Simulation summary

NiAs-type MgSe [P63/mmc, no. 194], ion: Mg, by: vacancy, directions: 1
functional: a learned potential (on structures that it relaxed and DFT didn't)
Mg vacancy migration barrier along the lowest-energy path (machine-learning potential): 0.32 eV